When the (111) surface of NdPd3Se4 (Pm-3n) is calculated with r2SCAN, the electron work function is 4.63 eV.
We ran r2SCAN on the (130) surface of Zr4AlN2 (Cmcm) and found that its electron work function is 3.63 eV.
We ran r²SCAN+rVV10 on the (101̄2) face of calcium platinum phosphide (CaPtP) (P6₃/mmc, no. 194) and found that its electron work function is 4.04 eV.
When the (103) intermetallic Tc₂Al surface (I4/mmm, no. 139) is calculated with PBEsol, the electron work function is 4.93 eV.
We ran r2SCAN on the (202̄1) intermetallic ZrTi₂ surface (P6/mmm, no. 191) and found that its electron work function is 3.20 eV.
We ran r2SCAN on the (011) intermetallic Co₅Al₆ surface (Immm, no. 71) and found that its electron work function is 3.95 eV.
When the (116) face of hafnium nickel silicide (HfNi₂Si₃) (I4/mmm, no. 139) (NM calculation) is calculated with r2SCAN, the electron work function is 4.61 eV.
When the (105) face of iridium indium boride (Ir₂InB₂) (I4/mmm, no. 139) is calculated with r2SCAN, the electron work function is 4.51 eV.
We ran r2SCAN on the (10-12) surface of Y2NiP2 (P63/mmc) (no spin) and found that its electron work function is 2.99 eV.
We ran r2SCAN on the (103) triclinic Mn₄Al₁₁ surface and found that its electron work function is 4.16 eV.
When the (110) face of cobalt beryllium boride (Co₄Be₃B) (P4/mmm, no. 123) is calculated with PBEsol, the electron work function is 5.06 eV.
When the (2-1-12) surface of murchisite (Cr5S6) (P-31c) is calculated with r2SCAN, the electron work function is 4.74 eV.
We ran r²SCAN+rVV10 on the (100) Sb₃TeSe₃ surface (I4̄3m, no. 217) and found that its electron work function is 4.17 eV.
When the (0001) surface of LiSb2Te4 (R-3m) is calculated with r²SCAN+rVV10, the electron work function is 5.11 eV.
We ran r2SCAN on the (110) surface of Sc2TiPt3 (Immm) and found that its electron work function is 3.80 eV.
We ran r2SCAN on the (101) intermetallic ZrPd₆Zn surface (P4/mmm, no. 123) and found that its electron work function is 4.56 eV.
When the (211) surface of Ta4Nb4Ru (I4/mmm) is calculated with r²SCAN+rVV10, the electron work function is 4.10 eV.
We ran r2SCAN on the (101̄0) V₂SiC surface (P6₃/mmc, no. 194) and found that its electron work function is 4.10 eV.
When the (201̄) face of yttrium osmium boride (Y₂Os₃B₅) (C2, no. 5) is calculated with r2SCAN, the electron work function is 2.80 eV.
When the (001) face of yttrium bismuth selenide (Y₅Bi₄Se) (I4/m, no. 87) is calculated with r²SCAN+rVV10, the electron work function is 3.57 eV.
When the (001) face of barium gallium oxide (Ba₄GaO) (Cmcm, no. 63) is calculated with r2SCAN, the electron work function is 2.14 eV.
We ran r2SCAN on the (210) surface of PmMg (Pm-3m) and found that its electron work function is 3.12 eV.
We ran r2SCAN on the (112) intermetallic Co₅Ga₆ surface (Immm, no. 71) and found that its electron work function is 4.45 eV.
We ran r2SCAN on the (001) face of hafnium germanide (Hf₅Ge₃) (I4/mcm, no. 140) and found that its electron work function is 3.61 eV.